C12H26N8O10Pt (space group P-1); r2SCAN+rVV10; DOS effective mass m_d* of the conduction band: 4.1 mₑ; effective density of states for electrons at room temperature: 2.1e+20 cm^-3; energy of the next conduction band above the lowest one: 0.16 eV; m_h: 13 mₑ; hole DOS effective mass: 11 mₑ; effective density of states for holes at room temperature: 9.4e+20 cm^-3
KNiScF6 (space group Imma); r2SCAN+U; DOS effective mass m_d* of the conduction band: 6.2 mₑ; effective density of states for electrons at room temperature: 3.9e+20 cm^-3; gap to the next-higher conduction band in the same spin channel: 0.26 eV; m_h: 5.5 mₑ; hole DOS effective mass: 15 mₑ; effective density of states for holes at room temperature: 1.4e+21 cm^-3
CaAl2SiO6 (space group C2); r²SCAN; DOS effective mass m_d* of the conduction band: 0.45 mₑ; effective density of states for electrons at room temperature: 7.7e+18 cm^-3; energy of the next conduction band above the lowest one: 1.87 eV; m_h: 20 mₑ; hole DOS effective mass: 19 mₑ; effective density of states for holes at room temperature: 2.1e+21 cm^-3
Na2CeCu2S4 (space group C2/m); r²SCAN; DOS effective mass m_d* of the conduction band: 27 mₑ; effective density of states for electrons at room temperature: 3.5e+21 cm^-3; energy of the next conduction band above the lowest one: 0.00 eV; m_h: 1.4 mₑ; hole DOS effective mass: 4.0 mₑ; effective density of states for holes at room temperature: 2e+20 cm^-3
C18H20Li2O12 (space group P-1); r2SCAN+rVV10; DOS effective mass m_d* of the conduction band: 17 mₑ; effective density of states for electrons at room temperature: 1.8e+21 cm^-3; energy of the next conduction band above the lowest one: 1.01 eV; m_h: 1.6 mₑ; hole DOS effective mass: 2.8 mₑ; effective density of states for holes at room temperature: 1.2e+20 cm^-3
FrMnF4·2H2O (space group C2/c); r2SCAN+U; DOS effective mass m_d* of the conduction band: 16 mₑ; effective density of states for electrons at room temperature: 1.6e+21 cm^-3; gap to the next-higher conduction band in the same spin channel: 0.00 eV; ΔE from CBM to opposite-spin CBM: 1.97 eV; m_h: 11 mₑ; hole DOS effective mass: 5.6 mₑ
LiVOF4 (space group P21/c); r²SCAN; DOS effective mass m_d* of the conduction band: 34 mₑ; effective density of states for electrons at room temperature: 4.9e+21 cm^-3; energy of the next conduction band above the lowest one: 0.00 eV; m_h: 18 mₑ; hole DOS effective mass: 20 mₑ; effective density of states for holes at room temperature: 2.2e+21 cm^-3
Sr2CrWO6 (space group P2_1/c); r2SCAN+U; DOS effective mass m_d* of the conduction band: 0.71 mₑ; effective density of states for electrons at room temperature: 1.5e+19 cm^-3; gap to the next-higher conduction band in the same spin channel: 0.00 eV; ΔE from CBM to opposite-spin CBM: 0.83 eV; m_h: 3.5 mₑ; hole DOS effective mass: 3.4 mₑ
InUCl6 (space group R-3); r2SCAN+U; DOS effective mass m_d* of the conduction band: 18 mₑ; effective density of states for electrons at room temperature: 2e+21 cm^-3; gap to the next-higher conduction band in the same spin channel: 0.00 eV; m_h: 5.3 mₑ; hole DOS effective mass: 6.0 mₑ; effective density of states for holes at room temperature: 3.7e+20 cm^-3
K2RuONCl5 (space group Pnma); r²SCAN; DOS effective mass m_d* of the conduction band: 11 mₑ; effective density of states for electrons at room temperature: 9.1e+20 cm^-3; energy of the next conduction band above the lowest one: 0.00 eV; m_h: 13 mₑ; hole DOS effective mass: 11 mₑ; effective density of states for holes at room temperature: 9.7e+20 cm^-3
La2NiOsO6 (space group R-3); r2SCAN+U; DOS effective mass m_d* of the conduction band: 2.7 mₑ; effective density of states for electrons at room temperature: 1.1e+20 cm^-3; gap to the next-higher conduction band in the same spin channel: 0.23 eV; ΔE from CBM to opposite-spin CBM: 1.15 eV; m_h: 5.4 mₑ; hole DOS effective mass: 7.9 mₑ
NaCrSnS4 (space group Pm); r²SCAN; DOS effective mass m_d* of the conduction band: 0.76 mₑ; effective density of states for electrons at room temperature: 1.7e+19 cm^-3; gap to the next-higher conduction band in the same spin channel: 0.86 eV; m_h: 1.2 mₑ; hole DOS effective mass: 2.6 mₑ; effective density of states for holes at room temperature: 1e+20 cm^-3
KTl2TmCl6 (space group R-3); r2SCAN+rVV10; DOS effective mass m_d* of the conduction band: 0.81 mₑ; effective density of states for electrons at room temperature: 1.8e+19 cm^-3; energy of the next conduction band above the lowest one: 0.66 eV; m_h: 3.8 mₑ; hole DOS effective mass: 4.3 mₑ; effective density of states for holes at room temperature: 2.2e+20 cm^-3
Ca3InN3 (space group Cmcm); r²SCAN; DOS effective mass m_d* of the conduction band: 0.26 mₑ; effective density of states for electrons at room temperature: 3.4e+18 cm^-3; energy of the next conduction band above the lowest one: 1.26 eV; m_h: 0.70 mₑ; hole DOS effective mass: 1.4 mₑ; effective density of states for holes at room temperature: 4.1e+19 cm^-3
La2OSe2 (space group P21/c); r²SCAN; DOS effective mass m_d* of the conduction band: 4.6 mₑ; effective density of states for electrons at room temperature: 2.4e+20 cm^-3; energy of the next conduction band above the lowest one: 0.00 eV; m_h: 1.3 mₑ; hole DOS effective mass: 2.6 mₑ; effective density of states for holes at room temperature: 1.1e+20 cm^-3
C6H10ClNO (space group C2/c); r2SCAN+rVV10; DOS effective mass m_d* of the conduction band: 3.4 mₑ; effective density of states for electrons at room temperature: 1.6e+20 cm^-3; energy of the next conduction band above the lowest one: 0.02 eV; m_h: 4.6 mₑ; hole DOS effective mass: 7.9 mₑ; effective density of states for holes at room temperature: 5.5e+20 cm^-3
C9H16B9CoP2 (space group P-1); r2SCAN+rVV10; DOS effective mass m_d* of the conduction band: 4.2 mₑ; effective density of states for electrons at room temperature: 2.1e+20 cm^-3; energy of the next conduction band above the lowest one: 0.07 eV; m_h: 8.8 mₑ; hole DOS effective mass: 6.9 mₑ; effective density of states for holes at room temperature: 4.5e+20 cm^-3
Cs2SiH5F (space group I4mm); r²SCAN; DOS effective mass m_d* of the conduction band: 0.56 mₑ; effective density of states for electrons at room temperature: 1.1e+19 cm^-3; energy of the next conduction band above the lowest one: 2.29 eV; m_h: 2.9 mₑ; hole DOS effective mass: 2.6 mₑ; effective density of states for holes at room temperature: 1e+20 cm^-3
C16H26Co2O4P2 (space group P-1); r2SCAN+rVV10; DOS effective mass m_d* of the conduction band: 4.7 mₑ; effective density of states for electrons at room temperature: 2.6e+20 cm^-3; energy of the next conduction band above the lowest one: 0.08 eV; m_h: 32 mₑ; hole DOS effective mass: 13 mₑ; effective density of states for holes at room temperature: 1.2e+21 cm^-3
RbNaPu2Cl8 (space group P2/m); r2SCAN+rVV10; DOS effective mass m_d* of the conduction band: 18 mₑ; effective density of states for electrons at room temperature: 1.9e+21 cm^-3; gap to the next-higher conduction band in the same spin channel: 0.20 eV; hole DOS effective mass: 32 mₑ; effective density of states for holes at room temperature: 4.6e+21 cm^-3; energy separation to the next valence band of the same spin: 0.09 eV
CsBr4 (space group P21/c); r2SCAN+rVV10; DOS effective mass m_d* of the conduction band: 19 mₑ; effective density of states for electrons at room temperature: 2.1e+21 cm^-3; energy of the next conduction band above the lowest one: 0.00 eV; m_h: 6.7 mₑ; hole DOS effective mass: 9.1 mₑ; effective density of states for holes at room temperature: 6.9e+20 cm^-3
LaPO4 (space group P21/c); r²SCAN; DOS effective mass m_d* of the conduction band: 25 mₑ; effective density of states for electrons at room temperature: 3.2e+21 cm^-3; energy of the next conduction band above the lowest one: 0.00 eV; m_h: 3.7 mₑ; hole DOS effective mass: 3.6 mₑ; effective density of states for holes at room temperature: 1.7e+20 cm^-3
Cs2KSb2Cl9 (space group P-3m1); r2SCAN+rVV10; DOS effective mass m_d* of the conduction band: 2.4 mₑ; effective density of states for electrons at room temperature: 9.4e+19 cm^-3; energy of the next conduction band above the lowest one: 0.00 eV; m_h: 1.0 mₑ; hole DOS effective mass: 1.4 mₑ; effective density of states for holes at room temperature: 3.9e+19 cm^-3
RaNiAtO6 (space group C2); r2SCAN+U; DOS effective mass m_d* of the conduction band: 2.3 mₑ; effective density of states for electrons at room temperature: 8.7e+19 cm^-3; gap to the next-higher conduction band in the same spin channel: 0.59 eV; ΔE from CBM to opposite-spin CBM: 0.18 eV; m_h: 5.0 mₑ; hole DOS effective mass: 3.9 mₑ